Formula	System	Method	Remark	Harmonic normal-mode frequency [1/cm]	Harmonic wavenumber ν̃ of the deuterated analogue (D instead of H) [1/cm]
α-cristobalite SiO2(101) with 4.9 single silanols per nm²	band of the Si-O stretch of OH bonded to Hf and Si (one mode per cell) at the reacting site after the step Hf-O-H* + InMe3 → Hf-O-InMe2* + CH4 (earlier: HfCl4 binds at O-H and loses Cl as HCl, then H2O replaces the grafted group's Cl with OH, releasing HCl (three times)), 1.6 nm² cell	r²SCAN+rVV10	such values missed their lab check in r2SCAN+rVV10; the product may have lower forms	861	866